ωB97M-V//r2SCAN+rVV10 predicts that the reaction C2H3O2* + HCl → AcOH + Cl* at a full inhibitor layer of acetic acid (bound by AcOH + OH* → C2H3O2* + H2O; 0.7 per nm²) on SiOCH, modeled as methylated amorphous SiO<sub>2</sub> with 2.8 Si-CH<sub>3</sub> and 1.4 OH per nm² (1.45 nm² surface unit cell) (remark: r2SCAN+rVV10 missed its lab check on layers' densities and losses; a higher saddle may lie on the way; one patch of a glass that a learned potential made; the saddle covers only part of the step; the slab may have a lower form) has an activation barrier from the adsorbed state of 0.72 eV and an apparent barrier (transition state vs. separated reactants) of 0.36 eV.
transition-state theory on rev-vdW-DF2//r2SCAN+rVV10 gives the reaction CoCp(CO)2 → Co(C5H5)(CO)* + CO (CoCp(CO)2 = dicarbonyl(cyclopentadienyl)cobalt) on TiN(111), with a full layer of O in the places of the next N, and H on one O in three (0.93 nm² cell, gas at 10 Pa) (remark: this method missed its lab check on sticking probabilities; a lower path may exist; a structure isn't fully relaxed; with estimated vibrations) a log10 of the net rate per site in s⁻¹ at 150 °C, ignoring competing reactions of -14.1, a log10 of the net rate per site in s⁻¹ at 250 °C, ignoring competing reactions of -11.6, a log10 of the net rate per site in s⁻¹ at 350 °C, ignoring competing reactions of -9.8 and a log10 of the net rate per site in s⁻¹ at 450 °C, ignoring competing reactions of -8.5.